Simulation summary

CCSD(T) with measured sublimation enthalpies and rev-vdW-DF2's formation energy of the solid gives the reaction 3 MoH2Cp2(g) + 4/3 SiH3Cl(g) → Mo3Si(s) + 1/3 SiCl4(g) + 6 CpH(g) + 2 H2(g) a change in enthalpy on reaction, ΔH, at 298 K of -1.74 eV.

ωB97M(2) with measured sublimation enthalpies gives the reaction 2 Al(CH3)3(g) + 5 MoO2Br2(g) → Mo(s) + 4 MoOBr2(g) + 2 AlBr(g) + 6 CO(g) + 9 H2(g) (remark: the same calculation in ωB97M-V missed its lab check) a change in enthalpy on reaction, ΔH, at 298 K of 15.23 eV.

ωB97M(2) with measured sublimation enthalpies gives the reaction Ru(PhEt)(chd)(g) + 5 CH3CH(CH3)OH(g) → Ru(s) + 5 CH3C(CH3)O(g) + 7 C2H4(g) (PhEt: ethylbenzene, chd: 1,3-cyclohexadiene) (remark: the same calculation in ωB97M-V missed its lab check) a change in enthalpy on reaction, ΔH, at 298 K of 5.38 eV.

ωB97M-V with measured sublimation enthalpies gives the reaction Ir(acac)(CO)2(g) → Ir(s) + 3/2 C2H4(g) + 4 CO(g) + 1/2 H2(g) (acac: acetylacetonate) (remark: this method missed its lab check) a change in enthalpy on reaction, ΔH, at 298 K of 3.09 eV.

ωB97M(2) with measured sublimation enthalpies and rev-vdW-DF2's formation energy of the solid predicts that the reaction ScCp3(g) + 3/2 [Al(N(CH3)2)3]2(g) → Al3Sc(s) + 9 CH3NCH2(g) + 15/2 C2H2(g) + 9/2 H2(g) (remark: the same calculation in ωB97M-V missed its lab check) has a change in enthalpy on reaction, ΔH, at 298 K of 31.37 eV.

ωB97M(2) with measured sublimation enthalpies and rev-vdW-DF2's formation energy of the solid gives the reaction Co(acac)2(g) + 3 SiH2Cl2(g) → CoSi2(s) + CH3CHCHC(CH3)O(g) + CH3CCH(g) + SiCl2(g) + HCHO(g) + CO(g) + 4 HCl(g) + H2O(g) (acac: acetylacetonate) (remark: the same calculation in ωB97M-V missed its lab check) a change in enthalpy on reaction, ΔH, at 298 K of 6.49 eV.

ωB97M-V with measured sublimation enthalpies and rev-vdW-DF2's formation energy of the solid predicts that the reaction TiCl4(g) + 13/3 Al(CH3)3(g) + 13/2 H2(g) → Al3Ti(s) + 4/3 AlCl3(g) + 13 CH4(g) (remark: this method missed its lab check) has a change in enthalpy on reaction, ΔH, at 298 K of -9.29 eV.

ωB97M(2) with measured sublimation enthalpies and rev-vdW-DF2's formation energy of the solid predicts that the reaction 2 Ru(C6H6)(chd)(g) + 9 SiH2Cl2(g) → Ru2Si3(s) + 4 C6H6(g) + 6 SiHCl3(g) + 8 H2(g) (chd: 1,3-cyclohexadiene) (remark: the same calculation in ωB97M-V missed its lab check) has a change in enthalpy on reaction, ΔH, at 298 K of -4.76 eV.